{"compound": "TiCoGe", "space_group": "P-62m", "system": "-3.6% uniaxial strain along [11-20]", "method": "optB88-vdW", "density of states within about 0.2 eV of the Fermi level [states/eV per atom]": 0.808, "largest spin moment on one atom [μB]": 0.000}
{"compound": "Sr2ScO3Cl", "space_group": "P4/nmm", "system": "+3% uniaxial strain along [110]", "method": "r2SCAN", "volume [Å³/atom]": 17.1}
{"compound": "Ti₂TaNbCu₈", "space_group": "C2/m", "system": "+2% biaxial strain in the (010) plane", "method": "r2SCAN", "remark": "without LO-TO splitting", "highest zone-center phonon frequency [cm-1]": 307}
{"compound": "δ-GaSe", "space_group": "P6₃mc", "system": "+2% uniaxial strain along [1-100]", "method": "PET-OMat-S+D3(BJ) (machine-learned potential)", "energy relative to the unstrained cell [meV/atom]": 2.486, "uniaxial stress, positive in tension [GPa]": 1.613}
{"compound": "PtP2", "space_group": "Pa-3", "system": "on the lattice of PtAs2", "method": "HSE06", "calculated smallest direct gap [eV]": 1.604}
{"compound": "FrAu2CuSe2", "space_group": "C2/m", "system": "-1% uniaxial strain along [010]", "method": "HSE06", "calculated smallest direct gap [eV]": 2.438}
{"compound": "MgAg₂SiSe₂S₂", "space_group": "Pc", "method": "AM05", "volume [Å³/atom]": 23.4}
{"compound": "CsKIn2O2", "space_group": "Cm", "method": "DD-r2SCANH", "calculated band gap [eV]": 1.90}
{"compound": "Ge₄S₇O", "space_group": "Cm", "method": "BEEF-vdW", "volume [Å³/atom]": 20.9}
{"compound": "Ni₃C", "space_group": "R-3c", "system": "+2% biaxial strain in the (10-10) plane", "method": "HSE06", "remark": "without LO-TO splitting", "highest zone-center phonon frequency [cm-1]": 691}
{"compound": "Nb₄GaC₂P", "space_group": "P-6m2", "method": "HSE06", "formation energy [eV/atom]": -0.82}
{"compound": "Rh₂ZnIn", "space_group": "P4/mmm", "system": "+2% biaxial strain in the (110) plane", "method": "PET-OMat-S (machine-learned potential)", "remark": "without LO-TO splitting", "highest zone-center phonon frequency [cm-1]": 198}